* titanium-doped Hf₀.₇₅Zr₀.₂₅O₂ in the polar Pca2_1 phase, Ti on 3.12% of cation sites, stress-free, one Hf₂₃Zr₈TiO₆₄ SQS, homogeneous ferroelectric reversal, oxygen shifting across the cation planes via the Pbcm phase: LDA (remark: not checked against measurements) energy barrier for polarization reversal 149.0 meV per formula unit, end-point energy difference of the switching path (final minus initial) at fixed dopant arrangement -0.4 meV per formula unit, ferroelectric polarization P_s along c, half of the total reversal 2P_s 67.1 μC cm⁻²
* polar Pca2₁ phase of Hf₀.₅Zr₀.₅O₂ with 6.25 cat.% Ba and compensating vacancies on 3.12% of O sites, (001) epitaxial film, biaxial strain of +2%, alloy modelled by one Hf₁₅Zr₁₅Ba₂O₆₂ SQS, spatially uniform switching by oxygen transit through the metal planes, via Pbcm: PBEsol (remark: not checked against measurements) energy barrier for polarization reversal 131.9 meV per formula unit, end-point energy difference of the switching path (final minus initial) at fixed dopant arrangement 0.7 meV per formula unit, ferroelectric polarization P_s along c, half of the total reversal 2P_s 64.5 μC cm⁻²
* polar Pca2₁ phase of HfO₂ with 12.5 cat.% Gd and compensating vacancies on 3.12% of O sites, (111) epitaxial film, biaxial strain of 0%, alloy modelled by one Hf₂₈Gd₄O₆₂ SQS, spatially uniform switching where the spacer layers turn polar and the polar layers turn into spacers: r2SCAN (remark: not checked against measurements) energy barrier for polarization reversal 50.0 meV per formula unit, end-point energy difference of the switching path (final minus initial) at fixed dopant arrangement 44.0 meV per formula unit, ferroelectric polarization P_s along c, half of the total reversal 2P_s 41.3 μC cm⁻²
* polar Pca2₁ phase of HfO₂ with 6.25 cat.% Ca and compensating vacancies on 3.12% of O sites, ε = -2% (biaxial), (111) film, Hf₃₀Ca₂O₆₂ SQS supercell, uniform P reversal along the tetragonal-mediated path: r2SCAN (remark: not checked against measurements; the tetragonal structure is distorted) energy barrier for polarization reversal 54.3 meV per formula unit, end-point energy difference of the switching path (final minus initial) at fixed dopant arrangement 48.3 meV per formula unit, ferroelectric polarization P_s along c, half of the total reversal 2P_s 45.8 μC cm⁻²
* Be and Ti co-doped wurtzite AlN (25% and 25% of cation sites, respectively), zero external stress, single Al₂₄Be₁₂Ti₁₂N₄₈ SQS cell, lowest-lying free (unconstrained) switching path found, 48-f.u. cell: r2SCAN (remark: not checked against measurements) energy barrier for polarization reversal 49.1 meV per formula unit
* Zn and Ti co-doped wurtzite Al₀.₆₇Sc₀.₃₃N (8.33% and 8.33% of cation sites, respectively), 0 GPa, one Al₂₄Sc₁₆Ti₄Zn₄N₄₈ quasirandom supercell, spatially uniform +P to −P switching through P6_3/mmc: r2SCAN (remark: not checked against measurements) energy barrier for polarization reversal 56.4 meV per formula unit, end-point energy difference of the switching path (final minus initial) at fixed dopant arrangement 10.8 meV per formula unit, ferroelectric polarization P_s along c, half of the total reversal 2P_s 104.2 μC cm⁻²
* orthorhombic Pca2₁ Hf₀.₅Zr₀.₅O₂, (101) epitaxial film, biaxial strain of 0%, alloy modelled by one Hf₁₆Zr₁₆O₆₄ SQS, spatially uniform switching by oxygen transit through the metal planes, via Pbcm: LDA (remark: not checked against measurements) energy barrier for polarization reversal 154.7 meV per formula unit, ferroelectric polarization P_s along c, half of the total reversal 2P_s 66.8 μC cm⁻²
* wurtzite Al0.75Sc0.25N with As on 2.08% of the anion sites, stress-free, one quasi-random Al36Sc12N47As cell, uniform polarization reversal through the layered hexagonal structure: HSE06 on r²SCAN+rVV10 geometries (remark: not checked against measurements) energy barrier for polarization reversal 163.2 meV per formula unit
* Hf₀.₅Zr₀.₅O₂ (polar orthorhombic, No. 29) doped with Ge and Ce on 6.25% and 6.25% of the cation sites respectively, stress-free, one Hf₁₄Zr₁₄Ge₂Ce₂O₆₄ SQS, homogeneous ferroelectric reversal, oxygen shifting across the cation planes via the Pbcm phase: r²SCAN+rVV10 (remark: not checked against measurements) energy barrier for polarization reversal 145.7 meV per formula unit, end-point energy difference of the switching path (final minus initial) at fixed dopant arrangement -5.8 meV per formula unit, ferroelectric polarization P_s along c, half of the total reversal 2P_s 77.2 μC cm⁻²
* polar orthorhombic (Pca21) Hf0.5Zr0.5O2 with Ba on 6.25% of the cation sites and W on 6.25% of the cation sites, stress-free, one quasi-random Hf14Zr14Ba2W2O64 cell, uniform polarization reversal with oxygen crossing the cation planes, through Pbcm: PBEsol (remark: not checked against measurements) energy barrier for polarization reversal 115.6 meV per formula unit, end-point energy difference of the switching path (final minus initial) at fixed dopant arrangement 1.1 meV per formula unit, ferroelectric polarization P_s along c, half of the total reversal 2P_s 77.5 μC cm⁻²
* polar Pca2₁ phase of Hf₀.₅Zr₀.₅O₂ with 6.25 cat.% Sr and compensating vacancies on 3.12% of O sites, (111) film, +2% biaxial strain, one Hf₁₅Zr₁₅Sr₂O₆₂ SQS, lowest-barrier unconstrained switching path found, 32 f.u.: LDA (remark: not checked against measurements) energy barrier for polarization reversal 26.5 meV per formula unit
* polar orthorhombic (Pca21) ZrO2 with Y on 3.12% of the cation sites and H on 1.56% of the anion sites, stress-free, one quasi-random Zr31YO63H cell, uniform polarization reversal with the polar and spacer layers swapping roles: HSE06 on r²SCAN+rVV10 geometries (remark: not checked against measurements) energy barrier for polarization reversal 43.0 meV per formula unit